| compound | symmetry | theory | permittivity at 633 nm (ε1) | permittivity at 633 nm (ε2) |
|---|---|---|---|---|
| cubic GaVNb6 | Pm-3 | DFT (r2SCAN) | -6.0 | 27 |
| orthorhombic Zr6CuN4 | Cmcm | DFT (r2SCAN) | -4.3 | 18 |
| monoclinic Al2Pd8Sb | C2/m | DFT (r2SCAN) | -6.0 | 15 |
| La2ZrPt3Si4 | P-4m2 | DFT (r2SCAN) | 2.9 | 19 |
| tetragonal Sn2YGe | P4/mmm | DFT (r2SCAN) | -18 | 25 |
| NbNi3Si2 | C2/m | DFT (r2SCAN) | 4.5 | 21 |
| hexagonal InZrPd2 | P6_3/mmc | DFT (r2SCAN) | 14 | 12 |
| orthorhombic Bi5InCa2 | Cmmm | r2SCAN+rVV10 | -22 | 16 |
| hexagonal SnYb2 | P6_3/mmc | DFT (r2SCAN) | 9.0 | 19 |
| NiCuGaAl | F-43m | DFT (r2SCAN) | 5.1 | 27 |
| Sr2RhP | R3m | r2SCAN+rVV10 | -1.2 | 5.2 |
| hexagonal W3Zr4 | P6/mmm | DFT (r2SCAN) | -0.98 | 32 |
| orthorhombic Pt2Pd2La3Ge4 | Immm | DFT (r2SCAN) | 0.32 | 9.9 |
| orthorhombic CuPt2Mg | Cmmm | DFT (r2SCAN) | -3.6 | 18 |
| VMoRu | P4/nmm | DFT (r2SCAN) | -6.1 | 43 |
| cubic Pd7Zr | Fm-3m | DFT (r2SCAN) | -3.1 | 23 |
| orthorhombic InZn2Y | Pmma | DFT (r2SCAN) | -2.8 | 27 |
| hexagonal Co3ZrB2 | P6/mmm | DFT (r2SCAN) | -5.5 | 25 |
| hexagonal MoVSe2S2 | P-6m2 | r2SCAN+rVV10 | 19 | 11 |
| trigonal Ni2Fe7 | P-3m1 | DFT (r2SCAN) | -7.6 | 19 |
| Sc5Pt2As | I4/mcm | DFT (r2SCAN) | -2.4 | 13 |
| La2RhTe | P21/m | r2SCAN+rVV10 | 8.2 | 11 |
| monoclinic Au4Sr2Ba3 | C2/m | DFT (r2SCAN) | -9.1 | 8.1 |
| monoclinic Zn3Cu8 | C2/m | DFT (r2SCAN) | -16 | 2.1 |
| cubic CuRh2Sb | Fm-3m | DFT (r2SCAN) | -4.6 | 15 |
| SrRuN3 | P2/m | DFT (r2SCAN) | -1.7 | 15 |
| Zn2GaAl2 | C2/m | DFT (r2SCAN) | -44 | 24 |
| orthorhombic In3Sc2 | Fdd2 | DFT (r2SCAN) | -1.3 | 17 |
| Mg2Rh5GaSi2 | P4/mbm | DFT (r2SCAN) | -1.4 | 17 |
| CaZrRh2 | P4/mmm | DFT (r2SCAN) | -3.0 | 12 |
| LaRu2SiAs | I4mm | DFT (r2SCAN) | 9.0 | 13 |
| tetragonal InCuTiMg | P4mm | DFT (r2SCAN) | 5.3 | 27 |